Q: What does PBEsol give for PZT 50/50 (Pmm2, orthorhombic) ((001) in-plane biaxial strain of +1.6%, no out-of-plane cell relaxation) (remark: doubtful)?
A: The electron band mass is 1.05 m0.

Q: What does PBE give for In2Ga5AlN8 (Cm) (+3% biaxial strain in the (100) plane)?
A: The electron band mass is 0.10 m0.

Q: What does rSCAN give for zircon-type scandium phosphate (I4₁/amd, tetragonal) (+0.5% (001) biaxial strain) (remark: doubtful)?
A: The electron band mass is 4.59 m0.

Q: What does LAK give for Al₂B₃N₃P₂ (Cm, monoclinic) (at 20 gigapascals) (remark: doubtful)?
A: The electron band mass is 0.60 m0.

Task: estimate the PBEsol result for In₅AlP₅As (P3m1, trigonal) (+2.4% [1-100] uniaxial strain).
Answer: electron band mass 0.05 m0

Q: What does PBE give for ZrSi₃O₈ (R3m, rhombohedral)?
A: The electron band mass is 0.69 m0.

Task: estimate the r2SCAN result for Cd₅MgS₆ (Cm, monoclinic).
Answer: electron band mass 0.18 m0

Q: What does PBE+D3 give for CsNaH₂O₂ (Pm, monoclinic)?
A: The electron band mass is 0.49 m0.

Q: What does PBEsol give for a two-dimensional structure of In₂GaSb₃S₉?
A: The electron band mass is 0.18 m0.

Q: What does r2SCAN give for Zn₂Al₂O₅ (P6₃/mmc, hexagonal) (at 8 gigapascals)?
A: The electron band mass is 0.35 m0.

Q: What does PBE give for CdZn4Se5 (I-4m2) (+1.5% shear strain between [110] and [001])?
A: The electron band mass is 0.08 m0.

Q: What does PBEsol give for SnSi₂O₆ (C2, monoclinic) (-1.6% (001) biaxial strain)?
A: The electron band mass is 0.55 m0.

Task: estimate the r2SCAN result for delafossite CuTaN2 (R-3m) (remark: doubtful).
Answer: electron band mass 0.35 m0

Q: What does GFN1-xTB (tight binding) give for alpha-silicon nitride (P31c, trigonal) (-3% (0001) biaxial strain)?
A: The electron band mass is 1.23 m0.
Experiment gives Si3N4 (amorphous) an electron mass of 0.5 m_e (film, approximate value).

Task: estimate the PBEsol result for GaAlAsP (Cm, monoclinic) (-1.5% [100] uniaxial strain).
Answer: electron band mass 0.37 m0

Task: estimate the r²SCAN+D3(BJ) result for trigonal Se (P3221) (+1.6% biaxial strain in the (0001) plane).
Answer: electron band mass 0.24 m0

Q: What does PBE give for silicon carbide (P3m1, trigonal) ((10-10) in-plane biaxial strain of +3%, no out-of-plane cell relaxation)?
A: The electron band mass is 0.36 m0.
In the lab, unstrained SiC (alpha, wurtzite, P63mc) shows an electron mass of 0.6 m_e (300 K).

Q: What does LDA give for Cu₂InGaO₄ (P2/m, monoclinic) (-3% [100] uniaxial strain)?
A: The electron band mass is 0.48 m0.

Q: What does PBE give for MgSnO3 (R32)?
A: The electron band mass is 0.26 m0.

Task: estimate the SCAN result for SnSi₁₃ (R3, rhombohedral).
Answer: electron band mass 0.26 m0

Q: What does MS2 give for TiGe3O8 (Immm) (remark: doubtful)?
A: The electron band mass is 0.55 m0.

Task: estimate the PBE+D3(BJ) result for WMo₃S₃Se₅ (P3m1, trigonal) (sheared by +4.5% between the [0001] and [1-100] axes) (remark: doubtful: the gap is so narrow that the bands may be inverted).
Answer: electron band mass 0.62 m0

Q: What does GFN1-xTB (tight binding) give for WMo₃S₆Se₂ (P-6m2, hexagonal) (+1.5% [11-20] uniaxial strain)?
A: The electron band mass is 0.80 m0.

Q: What does PBEsol give for KAg₂PS₄ (I-42m, tetragonal) (+3% (100) biaxial strain)?
A: The electron band mass is 0.23 m0.